DFT results

Task: estimate the PBEsol + transition-state theory with r2SCAN vibrations result for Al on Y's site paired with one Y vacancy in Al3Y [P63/mmc] (remark: the same calculation in r2SCAN missed its lab check on diffusion in compounds).
Answer: log10 of the defect diffusivity in the basal plane in cm²/s at 300 °C -26.5

Task: estimate the DFT (r2SCAN) result for a Ga dangling bond (backed by three N) near the interface of Al2SiO5 on GaN(0001) (0.9 Å into the GaN from interface 1, the Ga face, (0001), of GaN against Al2SiO5, total charge 0, reaction: Ga• + H2 → Ga-H + H) (remark: one path at one site in one model; the released atom ends up bonded, not free; not checked against measurements).
Answer: ΔE‡ (forward) 0.61 eV

Q: What does hybrid DFT (HSE06) give for germanium at the titanium position in rutile (O<sub>2</sub>Ti)?
A: The most positive stable charge is 2 e and the lowest charge state that is stable is 0.00 e.

Q: What does PBE0-D3(BJ)//ωB97X-D3(BJ) give for gaseous HNSi (name: iminosilylene)?
A: The vertical IE is 10.40 eV and the adiabatic ionization energy (AIE) is 10.09 eV.

Q: What does rev-vdW-DF2 give for H_ad on free-standing puckered single-layer GeS (remark: one charge is never the lowest in HSE06 (negative U); such values missed their lab check)?
A: The E(+1/0) - E<sub>VBM</sub> is 1.01 eV, the E<sub>CBM</sub> - E(+1/0) is 0.65 eV, the absolute (+1/0) transition level (vacuum level = 0) is -4.15 eV, the E(0/−1) - E<sub>VBM</sub> is 0.86 eV, the E<sub>CBM</sub> - E(0/−1) is 0.79 eV and the absolute (0/-1) transition level (vacuum level = 0) is -4.29 eV.

Q: What does scalar-relativistic LDA give for an isolated system of one neutral chromium atom and one neutral niobium atom (lowest-energy electronic solution found, head-on encounter, energy as E<sub>CM</sub>) (remark: not checked against measurements)?
A: The apsis of the collision at 1 eV is 1.445 Å, the apsis of the collision at 3 eV is 1.408 Å, the apsis of the collision at 10 eV is 1.320 Å, the apsis of the collision at 30 eV is 1.183 Å, the apsis of the collision at 100 eV is 0.985 Å and the apsis of the collision at 300 eV is 0.793 Å.

Q: What does ωB97M-V/SMD//B3LYP-D4 with no outer waters give for the [Ta(NO<sub>3</sub>)(OH)<sub>4</sub>(H<sub>2</sub>O)] species in an aqueous medium (distorted octahedral, singlet, ligand bound by 1 O; ligand, in any protonation state: nitrate)?
A: The E(HOMO) is -10.765 eV, the E<sub>LUMO</sub> (possibly a diffuse state) is 0.548 eV, the continuum solvation energy is -121.2 kJ/mol and the total dipole μ<sub>tot</sub> is 8.96 D.

Q: What does r2SCAN on HSE06 geometries give for a silicon-site vacancy in zinc blende Si<sub>0.5</sub>Ge<sub>0.5</sub> (an ordered alloy, charge -3, spin 1/2, about C2v symmetry, nucleus: Ge with 3 Si at 2.43 to 2.47 Å, with the most spin, mean of 2 alike) (remark: the isotropic part lacks core polarization)?
A: The isotropic ⁷³Ge hyperfine constant is -190 MHz and the anisotropic ⁷³Ge hyperfine coupling constant b (A∥ = a + 2b) is -7.69 MHz.

Task: estimate the transition-state theory on r2SCAN+rVV10 result for the reaction Mo(C6H6)2 → C12H11Mo* + H* (by C-H scission) at a full inhibitor layer of (dimethylamino)trimethylsilane (bound by SiMe3(NMe2) → SiC5H14N* + ½ H2; 2.0 per nm²) on clean Mo(110) surface (1.54 nm² slab cell, gas phase at 10 Pa) (remark: not checked against measurements; an unconfirmed saddle; the inhibitors move aside, over an unknown barrier; with estimated vibrations).
Answer: Arrhenius activation energy referenced to the adsorbed state at 250 °C 0.70 eV, base-10 logarithm of the Arrhenius A factor for reaction from the adsorbed precursor state in s⁻¹ at 250 °C 11.8, log10 of the first-order rate constant for reaction of the adsorbed species, in s⁻¹, at 250 °C 5.0 and lg(k<sub>rev</sub>/s⁻¹), T = 250 °C 1.6

Q: What does r2SCAN-D4/SMD//B3LYP-D4 give for the aqueous cleavage of the Si-Si bond of Si(OSiH3)2(SiH3)-SiH3 (a cluster model of silicon under its native oxide) by water (adduct-free direct route in pure H₂O, 3 explicit waters in addition to the reactants) (remark: this method missed its lab check; the change with temperature is unreliable)?
A: The log₁₀(k<sub>TST</sub>/s⁻¹) per bond (pure H₂O, 80 °C) is -1.3 and the log₁₀(k<sub>TST</sub>/s⁻¹) per bond (pure H₂O, 160 °C) is -0.2.

Q: What does B2GP-PLYP-D3(BJ)//ωB97X-D3(BJ) give for gas-phase Sn(NH<sub>2</sub>)<sub>4</sub> fragmentation yielding Sn(NH<sub>2</sub>)<sub>3</sub> and NH<sub>2</sub> (remark: not checked against measurements)?
A: The BDE(0 K) is 3.09 eV.

Q: What does RPBE//rev-vdW-DF2 give for the reaction Ti(CH3)(Cp)* → Ti(Cp)* + CH3* on N/Ti-terminated TiN(100) (remark: the saddle has no imaginary mode on a rigid slab)?
A: The activation energy from the adsorbed reactant is 1.02 eV.

Task: estimate the rev-vdW-DF2//r2SCAN+rVV10 result for the reaction H* + H* → H2(g) (recombinative desorption; both atoms leave one Si atom) with both atoms from the first of two neighbouring top atoms that aren't dimerised (SiH-H and SiH-H) on hydrogen-passivated silicon (001) 2×1 surface at +3.0% strain parallel to the surface (surface supercell of 2.51 nm²) (remark: r2SCAN+rVV10 missed its lab check on barriers; the saddle may be that of another motion).
Answer: energy barrier 1.83 eV and reverse barrier from the adsorbed products 0.11 eV

Task: estimate the CCSD(T)//ωB97X-D3(BJ) result for the gas-phase dissociative electron attachment e⁻ + ScH2(NH2) → ScH2⁻ + NH2 (remark: not checked against measurements).
Answer: E<sub>th</sub> (thermochemical, 0 K) 3.73 eV

Q: What does B3LYP-D4/C-PCM give for the third transition state in the aqueous cleavage of the Ga-O bond of Ga(OH)2(H2O)-OSi(OH)3 (a cluster model of a silicate of Ga) by HF2⁻ (3 further explicit waters, etchant at 1 mol/L, a path on which the metal first binds the new group; at this point: H transfer)?
A: The length of the Ga–O bond to the leaving group is 2.053 Å and the abs(ν<sub>imag</sub>) is 379 cm⁻¹.

Task: estimate the r2SCAN-D4/SMD//B3LYP-D4 result for the aqueous cleavage of the Si-O bond of Si(C3H7)(OH)2-OSiH3 (a cluster model of a low-k film or a silane's monolayer) by HF2⁻ (1 M etchant, 3 more waters treated explicitly, associative channel) (remark: this method missed its lab check; a lower path may exist).
Answer: activation free energy at 25 °C (largest rise from the reactants or any earlier minimum) 55.0 kJ/mol and per-bond log10 TST rate (rate in s⁻¹) for 1 M etchant at T = 25 °C 3.1